Simulation summary

1. monoclinic Sb$_{2}$S$_{3}$ (P2$_{1}$/c): r2SCAN+rVV10 valence-band density-of-states effective mass 2.1 mₑ, N$_{V}$ (300 K) 7.5e+19 per cm³, ΔE(VB1–VB2) 0.11 eV
2. orthorhombic PbO (lead oxide) (Cmcm): r2SCAN+rVV10 valence-band density-of-states effective mass 1.5 mₑ, N$_{V}$ (300 K) 4.4e+19 per cm³, ΔE(VB1–VB2) 1.08 eV
3. monoclinic C$_{8}$H$_{4}$MnO$_{4}$ (P2/c): r2SCAN+rVV10 valence-band density-of-states effective mass 11 mₑ, N$_{V}$ (300 K) 8.8e+20 per cm³, valence-band separation E$_{v1}$ − E$_{v2}$ within the VBM spin channel 0.00 eV
4. monoclinic GeSi$_{2}$As$_{3}$ (C2/m): r2SCAN+rVV10 valence-band density-of-states effective mass 2.0 mₑ, N$_{V}$ (300 K) 7.2e+19 per cm³, ΔE(VB1–VB2) 0.38 eV
5. PtN2Se2 (C2/m): r2SCAN+rVV10 valence-band density-of-states effective mass 11 mₑ, N$_{V}$ (300 K) 9.7e+20 per cm³, ΔE(VB1–VB2) 0.01 eV
6. monoclinic HoBr$_{2}$Cl (C2/m): r2SCAN+rVV10 valence-band density-of-states effective mass 2.1 mₑ, N$_{V}$ (300 K) 7.8e+19 per cm³, ΔE(VB1–VB2) 0.18 eV
7. monoclinic CdSb$_{2}$F$_{8}$ (C2/m): r2SCAN+rVV10 valence-band density-of-states effective mass 7.5 mₑ, N$_{V}$ (300 K) 5.1e+20 per cm³, ΔE(VB1–VB2) 0.21 eV
8. monoclinic ZrS$_{2}$Cl$_{2}$ (C2/m): r2SCAN+rVV10 valence-band density-of-states effective mass 8.0 mₑ, N$_{V}$ (300 K) 5.7e+20 per cm³, ΔE(VB1–VB2) 0.62 eV
9. monoclinic C$_{4}$H$_{14}$Al$_{2}$N$_{2}$O$_{10}$P$_{2}$ (P2$_{1}$/c): r2SCAN+rVV10 valence-band density-of-states effective mass 13 mₑ, N$_{V}$ (300 K) 1.2e+21 per cm³, ΔE(VB1–VB2) 0.00 eV
10. monoclinic Mn$_{4}$SiO$_{4}$(TeO$_{3}$)Cl$_{2}$ (P2$_{1}$/m): r2SCAN+U+rVV10 valence-band density-of-states effective mass 16 mₑ, N$_{V}$ (300 K) 1.7e+21 per cm³, valence-band separation E$_{v1}$ − E$_{v2}$ within the VBM spin channel 0.00 eV
11. monoclinic TaOCl$_{2}$ (C2/m): r2SCAN+rVV10 valence-band density-of-states effective mass 24 mₑ, N$_{V}$ (300 K) 3e+21 per cm³, ΔE(VB1–VB2) 2.00 eV
12. monoclinic P$_{2}$S$_{3}$ (P2$_{1}$/c): r2SCAN+rVV10 valence-band density-of-states effective mass 3.5 mₑ, N$_{V}$ (300 K) 1.7e+20 per cm³, ΔE(VB1–VB2) 0.00 eV
13. triclinic TaS$_{2}$BrCl (P-1): r2SCAN+rVV10 valence-band density-of-states effective mass 4.4 mₑ, N$_{V}$ (300 K) 2.3e+20 per cm³, ΔE(VB1–VB2) 1.06 eV
14. struvite-type TlMgPO$_{4}$·6H$_{2}$O: r2SCAN+rVV10 valence-band density-of-states effective mass 17 mₑ, N$_{V}$ (300 K) 1.8e+21 per cm³, ΔE(VB1–VB2) 0.00 eV
15. In(NH3)F3 (Aem2): r2SCAN+rVV10 valence-band density-of-states effective mass 7.7 mₑ, N$_{V}$ (300 K) 5.4e+20 per cm³, ΔE(VB1–VB2) 0.15 eV
16. monoclinic PtTiS$_{4}$ (platinum titanium sulfide) (P2/m): r2SCAN+rVV10 valence-band density-of-states effective mass 1.4 mₑ, N$_{V}$ (300 K) 4.1e+19 per cm³, ΔE(VB1–VB2) 0.09 eV